At the LDA level, wurtzite Al$_{0.67}$Sc$_{0.33}$N alloyed with B at 8.33% of the cation sites ((0001) film, -1% biaxial strain, one Al$_{28}$Sc$_{16}$B$_{4}$N$_{48}$ SQS, lowest-barrier unconstrained switching path found, 48 f.u.) (remark: not checked against measurements) shows a ΔE$_{sw}$ (switching barrier) of 52.0 meV per formula unit.
At the HSE06 on r2SCAN geometries level, an O atom (bonded to 4 In; 3.27 Å from the defect) at interstitial H (charge -1; as a hydroxyl; nearest metals In at 2.7 Å, In at 2.8 Å, In at 2.8 Å, In at 2.8 Å and In at 2.9 Å) in amorphous In-Zn oxide (In:Zn = 5:1) (remark: such values missed their lab check; a learned potential made the glass; metals trap two of the electrons, and in HSE06 such forms are almost never as stable as charge +1; includes a lasting rearrangement of the glass) shows a ¹⁷O quadrupolar coupling constant C_Q of 2.23 MHz.
At the HSE level, Os on Si's site in α-quartz SiO2 (P3221) (charge +1, spin 1/2, about C2 symmetry, nucleus: O with 1 Si at 1.67 Å and 1 Os at 1.80 Å, 1.8 Å from the atom with the most spin, mean of 2 alike) shows a ¹⁷O HFC principal value A$_{ii}$ (lowest in magnitude) of 8.32 MHz, an oxygen-17 hyperfine interaction tensor eigenvalue with the middle absolute value of 12.2 MHz, a ¹⁷O principal hyperfine coupling constant (largest in magnitude) of -34.9 MHz and a core-polarization contribution to the ¹⁷O isotropic hyperfine coupling constant of 10.4 MHz.
At the transition-state theory on r2SCAN+rVV10 level, H2 adsorbed on a full inhibitor layer of ethanol (bound by EtOH → C2H5O* + ½ H2; 6.7 per nm²) on pristine TiN(100) (supercell area 1.78 nm², p$_{gas}$ = 10 Pa) (remark: this method missed its lab check on layers' densities and losses) shows a log₁₀ of the equilibrium fractional surface coverage of the undissociated molecule at 250 °C, reactions excluded of -10.5.
According to r²SCAN, one excess Mg atom in organosilicate low-k dielectric (SiCOH) with 1/4 of bridges as CH$_{2}$ (lowest-energy site per supercell, averaged over supercells) (remark: not checked against measurements; the glass is a bond-switching model) has a (2+/0) defect level above the top of the valence band of 2.53 eV.
According to rev-vdW-DF2 on r2SCAN+rVV10 geometries, the reaction Zr-O + H2O → Zr-OH + H-O of one molecule with one Zr-O bond in amorphous-phase ZrO$_{2}$ (for one representative 2.05 Å Zr–O bond, attacked Zr coordinated by 7 O, leaving O by 3 Zr, at 98° and 140° to the breaking bond) (remark: the same calculation in r2SCAN+rVV10 missed its lab check on reaction energies; a learned potential made the glass; other bonds change too; the search is unsure in glasses with a metal; the attacked bond doesn't fully break) has an E(product) − E(empty glass) − E(free molecule) of 0.30 eV.
According to LDA, Ge-doped m-Hf$_{0.5}$Zr$_{0.5}$O$_{2}$ (P21/c), 6.25 cat% Ge (epitaxially strained to the (001) plane of the polar phase at +1% biaxial strain, in its own lowest-energy orientation, single Hf$_{15}$Zr$_{15}$Ge$_{2}$O$_{64}$ SQS) (remark: not checked against measurements) has a calculated E$_{g}$ (counting any defect levels) of 3.53 eV.
According to rev-vdW-DF2, Pd_6 cluster on graphene (lowest-energy geometry found, no chemical reaction with the support) (remark: the same calculation in r2SCAN+rVV10 missed its lab check) has an energy gain per atom on clustering of isolated adatoms (positive if clustering is favourable) of 0.98 eV, an energy cost of splitting off one atom as an isolated adatom of 1.56 eV, a formation energy per atom relative to the bulk metal of 1.73 eV, a per-atom atomisation energy of the adsorbed cluster into gas-phase atoms, leaving the clean slab of 2.29 eV, a ΔE of fission into supported clusters of size 4 and 2 of 2.36 eV and a ΔE of fission into supported clusters of size 3 and 3 of 3.15 eV.
At the ωB97M-V/SMD//B3LYP-D4 with 12 explicit outer waters level, the aqueous equilibrium [Co(H2O)6]²⁺ + C7H6N2 ⇌ [Co(C7H6N2)(H2O)5]²⁺ + H2O (ligand, in any protonation state: benzimidazole) (remark: this method missed its lab check; the method's mean absolute error on like measurements is 1.8 log units) shows a common logarithm of the equilibrium binding constant at 25 °C of 4.5 and a ΔG°_rxn(25 °C) of -25.8 kJ mol⁻¹.
According to transition-state theory on HSE06-D3(BJ)//r2SCAN+rVV10, the reaction SiH3CH3(g) → SiH2CH3* + H* (dissociative adsorption) at the two atoms of one dimer (bare Si and bare Si) on clean Si(001)-(2×1) with one P substituted at the closest like top-layer site that is not bonded to the reaction site (A = 2.36 nm² per surface cell) (remark: r2SCAN+rVV10 missed its lab check on barriers) has a log10[k(800 °C)/s⁻¹], starting from the adsorbed state of 10.5 and a log10[k(1000 °C)/s⁻¹], starting from the adsorbed state of 10.8.
At the PBEsol + Boltzmann transport level, Ti/CoSi$_{2}$(111), Si-terminated, CaF2-type substrate, one adsorbed Ti atom per cell (cleaved so that the top layer lies 0.77 Å above the next layer, (Co), surface cell of 147 Å²) (remark: the same calculation in r2SCAN missed its lab check on pure metals) shows a 1 − p, with p the Fuchs specularity parameter (0 for specular reflection) of 0.603, a one surface's contribution to (ρ − ρ$_{0}$)d in a thick film of 11.20 μΩ cm nm, a diffuse electron scattering cross section per defect of 39.4 Å² and a rise in ρd above the clean-surface value, normalised to one defect per nm² of 7.33 μΩ cm nm.
At the r²SCAN level, H interstitial at the coincidence-site-lattice interface between NiAl(110) and Ta-terminated TaN(0001) with the WC structure (one solute per 1.51 nm² of interface, lattice-matched at 13:20 surface cells with a 16.1° twist, mismatch strain of 1.5% and -0.6% taken up by TaN) (remark: this method missed its lab check; an idealized interface, with no sites tried inside the TaN; the host has moments that may be an artifact; the conductor would break within itself first) shows a change in ideal work of separation per segregant atom, Rice-Wang thermodynamic model, segregant on the TaN fracture surface (negative if embrittling) of -1.35 eV and a change in work of separation per unit area, solute on the TaN fracture surface of -0.14 J/m^2.
According to r2SCAN on r2SCAN+rVV10 geometries, the reaction In-O + H2O → In-OH + H-O of one molecule with one In-O bond in amorphous-phase In$_{2}$O$_{3}$ (single 2.02 Å bond picked for low TS energy, attacked In 6-fold coordinated by O, leaving O 3-fold coordinated by In with its other bonds at 98° and 138° to this one) (remark: the same calculation in r2SCAN+rVV10 missed its lab check on reaction energies; a learned potential made the glass; other bonds change too; the search is unsure in glasses with a metal; the attacked bond doesn't fully break) has an E(product) − E(empty glass) − E(free molecule) of -0.41 eV.
According to transition-state theory on r2SCAN+rVV10, bis(ethylbenzene)molybdenum adsorbed on amorphous Al$_{2}$O$_{3}$ with 7.2 OH/nm² (A = 2.22 nm² per cell) (remark: not checked against measurements; one patch of a glass that a learned potential made; the slab has a lower form) has an Arrhenius activation energy of molecular desorption at 250 °C of 1.02 eV, a log₁₀ of the Arrhenius prefactor for desorption of the intact molecule, in s⁻¹, at 250 °C of 18.2, a lg(k$_{des}$/s⁻¹), molecular desorption, T = 150 °C of 6.0, a lg(k$_{des}$/s⁻¹), molecular desorption, T = 250 °C of 8.3, a lg(k$_{des}$/s⁻¹), molecular desorption, T = 350 °C of 9.9 and a lg(k$_{des}$/s⁻¹), molecular desorption, T = 450 °C of 11.0.
At the r²SCAN level, an O atom (bonded to 1 In, 1 Ga and 2 Zn; 3.28 Å from the defect) at interstitial H (charge +1; as a hydroxyl; nearest metals Zn at 2.5 Å, Ga at 2.5 Å, In at 2.6 Å, In at 3.4 Å and In at 3.4 Å) in InGaZnO$_{4}$ with an amorphous structure (remark: not checked against measurements; a learned potential made the glass; without the cell's charged background, about 0.2 eV higher per unit of positive charge; with the core hole its sign may differ) shows an initial-state ΔBE(O 1s) vs. the O mean in the defect-free film of 0.18 eV and a ΔE$_{B}$(O 1s, initial state) with respect to the same site in the defect-free cell of 0.39 eV.
According to RPBE, an Nb monomer on Nb(110) (remark: the same calculation in r2SCAN+rVV10 missed its lab check on metal adatoms; functionals disagree on its spin) has an E$_{b}$ of the adatom relative to the free atom (negative = bound) of -5.054 eV.
At the GGA-PBEsol level, one Al atom adsorbed on two epitaxial Al monolayers constrained to the in-plane lattice of their Ru(0001) substrate (remark: the same calculation in r2SCAN+rVV10 missed its lab check on metal adatoms; the adatom is metastable, as it's lower once it enters or rearranges the surface; the added element's arrangement is assumed) shows an E$_{b}$ of the adatom relative to the free atom (negative = bound) of -2.799 eV.
At the rev-vdW-DF2//r2SCAN+rVV10 level, the reaction O-H* + HfCl4 → O-HfCl3* + HCl at a full inhibitor layer of aniline (bound by aniline + OH* → C6H6N* + H2O; 4.2 per nm²) on amorphous HfO$_{2}$ with 6.7 OH/nm² (A = 1.19 nm² per cell) (remark: not checked against measurements; one patch of a glass that a learned potential made) shows a transition-state energy referenced to the reactants at infinite separation of 0.88 eV, an activation energy from the adsorbed state of 1.32 eV, a shift of the transition-state energy by the inhibitor, inhibited less uninhibited surface, each at its best site of 2.19 eV, a final-state energy with products adsorbed, relative to reactants at infinite separation of -0.39 eV and a net reaction energy with reactants and products at infinite separation of -0.13 eV.
According to PBEsol on r2SCAN geometries, Au dissolved in TaC (Fm$\bar{3}$m) (Δμ$_{i}$ ≤ 0 and vacancy E$_{f}$ ≥ 0 as the only bounds on the rich limits, no limits from other compounds) (remark: the same calculation in r2SCAN missed its lab check) has a Q (V_C mechanism, equilibrium, Ta-rich, from the most stable site) of 3.40 eV and an activation energy for C-vacancy-mediated diffusion at equilibrium under C-rich conditions, referenced to the most stable site of 3.83 eV.
According to transition-state theory on r2SCAN+rVV10, stepped Mo(110) with a single Mo adatom and a close-packed step having Bi at every second edge position (remark: this method missed its lab check on barriers; the adatom is metastable, as it's lower once it enters or rearranges the surface; the slab's magnetism may be an artefact; the added element's arrangement is assumed) has a k$_{edge}$ per path for hopping along the step foot (T = 25 °C) of 0.24 s⁻¹, a k$_{edge}$ per path for hopping along the step foot (T = 100 °C) of 93 s⁻¹, a k$_{edge}$ per path for hopping along the step foot (T = 250 °C) of 83000 s⁻¹ and a k$_{edge}$ per path for hopping along the step foot (T = 400 °C) of 3.6e+06 s⁻¹.
According to ωB97M-V//ωB97X-D3(BJ), the polar dissociation of an isolated CoCl$_{2}$(NH$_{3}$) molecule to CoCl(NH$_{3}$)⁺ and Cl⁻ by electron impact (remark: not checked against measurements) has a thermodynamic threshold (T = 0 K) of 7.47 eV.
At the ωB97X-D3(BJ) level, the reactant complex of the gas-phase oxidative addition Rh(C2H4)Cp + HCl → RhH(C2H4)CpCl (singlet) shows a r(Cl–H) of the scissile bond of 1.29 Å, a MBO(Cl–H) for the bond broken during the reaction of 0.94, a Rh–Cl distance (bond formed in the reaction) of 2.43 Å, a rhodium-chlorine bond order from Mayer analysis for the bond that the reaction forms of 0.39, a Rh–H distance (bond formed in the reaction) of 3.01 Å and a rhodium-hydrogen bond order from Mayer analysis for the bond that the reaction forms of 0.00.
According to r²SCAN, an O atom (bonded to 4 In; 3.27 Å from the defect) at interstitial H (charge -1; as a hydroxyl; nearest metals In at 2.6 Å, In at 2.6 Å, In at 2.6 Å, In at 2.7 Å and In at 3.4 Å) in amorphous In-Ga-Zn oxide (In:Ga:Zn = 10:1:1) (remark: not checked against measurements; a learned potential made the glass; it may ionize in a larger cell; metals trap two of the electrons, and in HSE06 such forms are almost never as stable as charge +1; without the cell's charged background, about 0.2 eV higher per unit of positive charge; with the core hole its sign may differ) has an initial-state ΔBE(O 1s) vs. the O mean in the defect-free film of 0.27 eV and a ΔE$_{B}$(O 1s, initial state) with respect to the same site in the defect-free cell of 0.06 eV.
At the PBEsol on r2SCAN+rVV10 geometries level, a shorted MIM capacitor with a wurtzite AlN(0001) layer and SrRuO$_{3}$(001) electrodes (SrO termination) (8 cation layers in the film, cubic perovskite-type SrRuO$_{3}$ strained to the film's in-plane lattice, sharp-interface monodomain model) (remark: not checked against measurements; an electrode reconstructed; carriers spilled into the film in r2SCAN+rVV10, so barriers and fields reflect a pinned band edge, not the interface) shows an out-of-plane electric field in the film (negative when opposite to the polarization) of -26.5 MV/cm.
At the r2SCAN+rVV10 level, the reaction FC6H4NH2 → C6H5FN* + H* (by C-H scission) on clean W(110) surface (A = 1.13 nm² per cell) (remark: this method missed its lab check on barriers) shows an activation energy from the adsorbed state of 0.94 eV and a transition-state energy referenced to the reactants at infinite separation of -2.60 eV.
At the r2SCAN on r2SCAN+rVV10 geometries level, a surface Ni atom (bonded to H, 6 Al and 4 Ni; 0.2 Å below the adsorbate-free surface's top heavy atom; one of 3 alike) beside reacted trisilylamine (split into H7NSi3 (on Al and Ni) and 2 × H (on Ni)) on pristine NiAl(110) (1.08 nm⁻² coverage) (remark: other products may be lower) shows a Ni Bader charge (ground state) of -1.60 e and a Bader charge of Ni with the core hole (hole charge included) of -0.83 e.
According to r2SCAN ΔSCF, an O atom (bonded to 1 H at 0.97 Å, 1 Ti at 2.00 Å and 1 Hf at 2.39 Å; bonded to the added H; 2.1 Å into the amorphous HfO2 from the electrode's outer plane) at interstitial H (2.4 Å into the amorphous HfO2 from the electrode's outer plane) in a stack of a-HfO$_{2}$ between two TiN(001) contacts (5.2 extra O/nm²) (remark: atoms' shifts narrowly missed their lab check; one small model of the interface; the stack has a lower, rebuilt form) has a change in the same atom's O 1s binding energy on introducing the defect of 1.75 eV.
At the HSE06-D3(BJ)//r2SCAN+rVV10 level, H2 adsorbed on a full inhibitor layer of ethanol (bound by EtOH + OH* → C2H5O* + H2O; 5.6 per nm²) on Cu$_{2}$O(100) with 5.6 bridging OH/nm² (model of native copper oxide) (A = 1.43 nm² per cell) (remark: r2SCAN+rVV10 missed its lab check on layers' densities and losses) shows an adsorption energy of the intact molecule, negative when bound of -0.06 eV.
At the CCSD(T)//PBE0-D3(BJ) level, the gas-phase reaction GeH3(NEtMe) → GeH3(NHMe) + C2H4 (remark: not checked against measurements) shows a one-step enthalpy of the transition state relative to the reactants at 298 K of 267.9 kJ mol⁻¹.
According to HSE06 on r2SCAN geometries, an H atom (of a hydroxyl; nearest O at 0.971 and 2.18 Å; its O has Zn at 2.05 Å (which has 4 O), In at 2.10 Å (6 O), In at 2.54 Å (6 O)) at interstitial H (charge +1; as a hydroxyl; nearest metals Zn at 2.2 Å, Zn at 2.5 Å, In at 2.6 Å, In at 2.7 Å and Ga at 2.9 Å) in a-In–Ga–Zn–O with cation ratio In:Ga:Zn = 5:1:6 (remark: such values missed their lab check, which had only other elements; a learned potential made the glass) has a C_Q (e²qQ/h) of ²H of 0.285 MHz and an EFG tensor asymmetry of 0.01.
At the RPBE on rescaled rev-vdW-DF2 geometries level, the Al$_{3}$Ta(110) slab with one Ga atom substituted at the Ta site 1.3 Å below its Al-terminated surface (structural relaxation displaces gallium from the site) (remark: the same calculation in rev-vdW-DF2 missed its lab check on pure metals) shows a ΔE for host + GaH$_{3}$(g) → host with Ga in place of one Ta + 3/2 H$_{2}$(g) + Ta(s) of 0.28 eV and a segregation energy ΔE$_{seg}$ referenced to a like site 4.0 Å beneath the surface (negative values favour this site) of -0.49 eV.
At the HSE06 on r2SCAN geometries level, an O atom (bonded to 1 In and 2 Ga at 1.85 to 2.14 Å) in amorphous In-Ga oxide (In:Ga = 1:1) (defect-free, quenched sample 4) (remark: such values missed their lab check; a learned potential made the glass) shows a ¹⁷O quadrupolar coupling constant C_Q of 6.47 MHz.